DFT results

Q: What does DFT (PBE) give for WRuIr2O8 (tungsten ruthenium iridium oxide) (Pmmm) ((001) biaxial strain, ε∥ = -4.5%, ε⊥ = 0)?
A: The average nearest-neighbour interatomic distance is 1.910 Å, the shortest center-to-vertex distance in the Ru coordination polyhedron is 1.864 Å and the first-shell Ru bond distance (max.) is 1.976 Å.